Simulation summary

Formula & Symmetry & Case & Theory & Remark & Result \\
\hline
SiCl4 adsorbate on the clean (111) surface of gold & - & coverage 0.86 per nm², intact & r2SCAN+rVV10 & the real surface's reconstruction is left out & minimum nonbonded Cl(ads)···Au(surf) distance 3.30 Å; largest adsorption-induced change in Si-Cl bond length 0.004 Å \\
Cl at the coincidence-site interface joining Ir(111) to TiN(001) & - & one solute atom per 1.02 nm², matched at 16:11 surface cells, rotated by 4.3°, TiN strained by 3.6% and 0.3% & RPBE & the same calculation in r2SCAN missed its lab check; an idealized interface, with no sites tried inside the TiN & solute-induced change in the work of separation per solute atom in the Rice-Wang model, solute on the Ir side after fracture (negative = embrittling) -3.68 eV \\
electron-attachment-induced fragmentation of vapor-phase PtBr2 into PtBr⁻ and neutral Br & - & - & CCSD(T)//ωB97X-D3(BJ) & not checked against measurements & 0 K thermochemical limit for the reaction 0.67 eV \\
cubic diamond (C) & - & cobalt interstitial, charge -1, no free-carrier scattering, 1e20 defects/cm³ & HSE06 (partly with r2SCAN force constants) + T-matrix and Boltzmann transport & the same calculation in r2SCAN missed its lab check on dopants that give free carriers; from a small supercell, whose images affect the defect strongly & κ_L at 200 K 722 W/(m·K); κ_L at 400 K 386 W/(m·K); κ_L at 600 K 349 W/(m·K) \\
gas-phase DEA reaction CHF=CH + e⁻ → C2H2 + F⁻ & - & parent molecule: 2-fluorovinyl radical & PBE0-D3(BJ)//ωB97X-D3(BJ) & not checked against measurements & 0 K thermochemical limit for the reaction -1.03 eV \\
monoclinic (P21/c) Hf0.5Zr0.5O2 with W on 6.25% of the cation sites and compensating vacancies on 3.12% of the cation sites & - & stress-free, one quasi-random Zr15Hf14W2O64 cell & HSE06 on r2SCAN+rVV10 geometries & not checked against measurements & theoretical E_gap (counting any defect levels) 3.9 eV \\
amorphous phase of In-Ga-Zn-O with 2:3:1 cation stoichiometry & - & In atom (neighbours O at 2.10, 2.11, 2.13, 2.15, 2.26 and 2.29 Å; nearest metal Zn at 2.81 Å; 4.74 Å from the defect) at an O vacancy (charge +1; the missing O was bonded to 1 In, 1 Ga and 2 Zn; nearest metals Zn at 1.9 Å, Zn at 1.9 Å, Ga at 2.0 Å, In at 2.4 Å and In at 3.3 Å) & r2SCAN meta-GGA & not checked against measurements; a learned potential made the glass; the structure isn't a minimum in HSE06; this method's Ga and In couplings were 30 to 70% too small in two measured radicals; the isotropic part lacks core polarization; this form is never the stable one in HSE06 & ¹¹⁵In isotropic hyperfine coupling constant 62.6 MHz; A_min(¹¹⁵In) (hyperfine principal value of smallest magnitude) 60.5 MHz; principal hyperfine parameter A_ii of ¹¹⁵In (second largest in magnitude) 60.8 MHz; principal hyperfine parameter A_ii of ¹¹⁵In (largest in magnitude) 66.6 MHz \\
the gas-phase dissociation HCOF → FCO + H & - & - & CCSD(T)//ωB97X-D3(BJ) & not checked against measurements & bond dissociation energy at 0 K 4.30 eV \\
ScNi2 & Fd-3m, No. 227 & r2SCAN structure & LAK & - & ρλ at constant λ 12.8 ×10⁻¹⁶ Ω m² \\
the reaction Rh(C2H4)2(Cp)* → Rh(C2H4)(Cp)* + C2H4* on Rh(111) & - & - & rev-vdW-DF2 & this method puts whole depositions too far uphill & reaction energy at infinite separation of the adsorbed species -1.64 eV \\
single Ti-on-Si antisite defect 5.1 Å under the Ti5Si3(0001) surface with Si/Ti termination & - & - & rev-vdW-DF2 & - & Ti z-coordinate relative to the top atoms of the clean slab (positive towards vacuum) -5.09 Å; off-site displacement of Ti 0.14 Å; d_Ti–Ti (Ti atom to closest Ti) 2.62 Å; distance between Ti and the closest Si atom 2.80 Å; Bader charge on Ti -0.25 e; maximum host-atom displacement 0.18 Å \\
amorphous phase of In-Ga-Zn-O with 1:4:1 cation stoichiometry & - & Ga atom (bonded to 4 O at 1.84 to 1.87 Å), defect-free, quenched sample 1 & HSE06 on r2SCAN geometries & such values missed their lab check; a learned potential made the glass & ⁷¹Ga C_Q 25.0 MHz \\
removal of one bromine atom from an isolated AsFBr2 molecule to leave AsFBr & - & - & B2GP-PLYP-D3(BJ)//ωB97X-D3(BJ) & not checked against measurements & bond dissociation energy at 0 K 2.67 eV \\
amorphous HfO2 with 6.7 OH per nm² & - & reaction OH* + AcOH → OAc* + H2O (AcOH = acetic acid), 1.19 nm² cell, gas at 10 Pa & transition-state theory on optB88-vdW//r2SCAN+rVV10 & not checked against measurements; one patch of a glass that a learned potential made; with estimated vibrations & E_A (Arrhenius) for volatile product desorption at 250 °C 0.37 eV; log10[k_des(product) (s⁻¹)] at 250 °C 12.4 \\
amorphous phase of In-Ga-Zn-O with 4:2:3 cation stoichiometry & - & O atom (bonded to 3 In; 3.62 Å from the defect) at interstitial H (charge -1; as H on metal; nearest metals In at 1.7 Å, In at 2.4 Å, In at 3.1 Å, Zn at 3.3 Å and Zn at 3.6 Å) & r2SCAN meta-GGA & such values missed their lab check; a learned potential made the glass; usually not the lowest form at this charge & ¹⁷O quadrupolar coupling constant C_Q 6.21 MHz; quadrupolar asymmetry 0.48 \\
wurtzite AlN & - & aluminum-site phosphorus, charge +2, no free-carrier scattering, 1e20 defects/cm³, averaged over directions & PBEsol (partly with r2SCAN force constants) + T-matrix and Boltzmann transport & the same calculation in r2SCAN missed its lab check on dopants that give free carriers & lattice thermal conductivity at 300 K with defect scattering from the mass difference only 307 W/(m·K) \\
polar orthorhombic (Pca21) HfO2 with Ba on 3.12% of the cation sites and compensating vacancies on 1.56% of the O sites & - & (111) film at -1% biaxial strain, one quasi-random Hf31BaO63 cell, single domain, axis 1 the long one and 3 along the polarization as counted from fluorite & DFT-LDA & not checked against measurements & C11 428 GPa; C22 383 GPa; C33 373 GPa; C23 129 GPa; C13 137 GPa; C12 171 GPa \\
Ru(0001) with one hcp-bound O atom per four top-layer Ru atoms (2×2 periodicity) & - & surface Ru atom (bonded to 9 Ru, and to C of the adsorbate; 1.1 Å below the adsorbate-free surface's top heavy atom) beside the adsorbed product of the step Ru(dmbd)(CO)3 → Ru(dmbd)(CO)2* + CO* (dmbd = 2,3-dimethylbutadiene), coverage 0.99 per nm² & r2SCAN ΔSCF on r2SCAN+rVV10 geometries & its lab check passed, but had no case like this; the product may have lower forms & binding energy E_b of the ruthenium 3d5/2 level with respect to the Fermi energy after calibration to one experimental line 279.80 eV; Ru 3d5/2 binding energy shift relative to the substrate peak -0.20 eV; Ru 3d5/2 BE shift from the substrate line (initial-state part only) -0.41 eV; screening component of the substrate-referenced ruthenium 3d5/2 binding-energy shift 0.21 eV \\
amorphous phase of In-Ga-Zn-O with 4:1:1 cation stoichiometry & - & In atom (bonded to 6 O at 2.06 to 2.52 Å), defect-free, quenched sample 2 & r2SCAN meta-GGA & such values missed their lab check, which had only other elements; a learned potential made the glass; the sign means little, as η is near 1 & QCC C_Q for In-115 314 MHz; quadrupolar asymmetry 0.90 \\
OH-covered am-InGaZnO4 in a rearranged geometry, with 0.9 × 10¹⁴ OH/cm² replaced by Br & - & 1.16 nm² cell & r2SCAN+rVV10 & one patch of a glass that a learned potential made & number of back bonds broken in the simulation cell 0.0 \\
an SnS-type monolayer of SnS & - & at -2% strain along the zigzag axis with the other axis held, relaxed from a polar start & r2SCAN+rVV10 & not checked against measurements & lattice parameter in the armchair direction 4.336 Å; zigzag lattice constant 3.885 Å; separation of the two outermost atomic planes 3.01 Å; armchair component of the polar cation displacement 0.418 Å; in-plane 2D electric polarization 352 pC/m; mean effective charge of a metal cation over its polar off-centre shift 4.4 e \\
c-Si & - & sulfur on a lattice site next to a monovacancy, charge +1, spin 1/2, about Cs symmetry, nucleus: S with 3 Si at 2.31 to 2.32 Å, part of the defect, 4.03 Å from the atom with the most spin & DD-PBE0 on HSE06 geometries & - & ³³S quadrupolar coupling constant C_Q 22.8 MHz; atomic spin population (Voronoi partitioning) 0.008 electrons \\
the gas-phase dissociative electron attachment e⁻ + SiH3CH2SiH2Me → SiH3CH2SiH2 + CH3⁻ & - & parent molecule: 1,3-disilabutane & CCSD(T)//ωB97X-D3(BJ) & not checked against measurements & 0 K thermochemical limit for the reaction 3.73 eV \\
bilayer 3R-WSe2 with stacking sequence AbA-BcB from bottom to top & - & at +4% biaxial strain, sites lettered from the bottom, anions in capitals & r2SCAN+rVV10 & not checked against measurements & transferred electron density Δn (bottom layer → top layer) 1.90 ×10¹² cm⁻² \\
second intermediate in the aqueous cleavage of the Si-O bond of SiF3-OGe(OH)3 (a cluster model of SiGe's oxide) by OH⁻ & - & 3 further explicit waters, etchant at 1 mol/L, associative path; at this point: adduct & B3LYP-D4/C-PCM & - & Si–O(leaving group) distance 1.751 Å \\
production of OH⁻ plus ZrCl2 by dissociative attachment of a free electron to vapor-phase ZrCl2(OH) & - & - & CCSD(T)//ωB97X-D3(BJ) & not checked against measurements & 0 K thermochemical limit for the reaction 4.00 eV \\
InN & P63mc, No. 186 & I_1 stacking fault on (0001), with 2×10²⁰ free holes per cm³ & LDA on r2SCAN geometries & not checked against measurements & fault energy per unit area 33.9 mJ/m² \\
gaseous molybdenum hexafluoride (MoF6) & - & Mo atom (bonded to 6 F), isolated molecule & RPBE ΔSCF on r2SCAN+rVV10 geometries & its lab check passed, but lacked some of these elements; its calibration, in a metal, may not carry over; functionals disagree widely; less sure for a transition metal in a compound & Mo 3d5/2 ionization potential (IP, relative to vacuum, aligned to one experimental line) 242.92 eV \\
In3AlAs4 & P-43m, No. 215 & arsenic-site germanium, an ordered alloy & r2SCAN+rVV10 with HSE06 band edges & not converged with the cell's size; spin-orbit coupling matters here, and is left out; this method missed its lab check & acceptor ionization energy (0/-) 0.18 eV; trap depth E_c − E_t (0/-) 0.86 eV \\
TiO2 (anatase) & - & (101) film at -3% biaxial strain, space group C2/m, the ideal anatase cell's axes, single domain at 0 K and fixed strain & GGA-PBEsol & the same calculation in r2SCAN+rVV10 missed its lab check & lowest principal static dielectric constant 23.4; intermediate principal value of the static permittivity tensor 38.4; max. principal static k-value 68.1 \\
single W_Si defect 1.5 Å beneath the Si-terminated CoSi2(111) surface & - & - & BEEF-vdW on rescaled rev-vdW-DF2 geometries & the same calculation in rev-vdW-DF2 missed its lab check on pure metals; the thin clean slab is slightly more stable with its upper planes slid & W_Si defect formation energy with chemical potentials from solid W and solid Si 1.09 eV; E_seg (vs. equivalent site 6.1 Å deep, negative when this site is preferred) 0.18 eV \\
single gas-phase pair of neutral O and Sb atoms & - & lowest electronic state found, relative to the separate atoms & scalar-relativistic PBE0 & not checked against measurements & pair potential V(r) at r = 1.1 Å 39.54 eV; pair potential V(r) at r = 1.2 Å 21.39 eV; pair potential V(r) at r = 1.3 Å 10.09 eV; pair potential V(r) at r = 1.4 Å 3.288 eV; pair potential V(r) at r = 1.5 Å -0.634 eV; pair potential V(r) at r = 1.6 Å -2.735 eV \\